r2SCAN+rVV10 with HSE06 band edges predicts that P vacancy in TlSbP2S6 (space group P21) (site 2a at 0.19 0.29 0.33) (remark: further charges may be stable; From another starting structure this defect rearranged the whole cell, so a lower form exists, its energies are upper limits, and its levels may be wrong) has an E(+/−) - E_VBM of 1.07 eV, an E_CBM - E(+/−) of 1.56 eV, an E(−/3−) - E_VBM of 1.53 eV and an E_CBM - E(−/3−) of 1.10 eV.